Simulation summary

1. ordered In0.75Ga0.25P0.75Sb0.25 [R3m, no. 160], +1.5% uniaxial strain along [1-100]: HSE06 theoretical minimum direct energy gap 0.644 eV, energy difference ΔE with respect to the unstrained lattice 1.766 meV/atom, applied uniaxial stress (σ > 0 for tension) 1.433 GPa
2. ScMnFe3Co [R3m]: LDA (remark: doubtful: it includes the strain energy of another functional's geometry) formation enthalpy 0.0 eV/atom
3. VCr2Rh9 [P-3m1]: r2SCAN min. optical phonon freq. at Γ (imag. as negative) 103.7 cm-1
4. TiZnNi6 [Cmmm], on the lattice of ZrTiNi6: r²SCAN+rVV10 net magnetic moment μ 0.2 μB/atom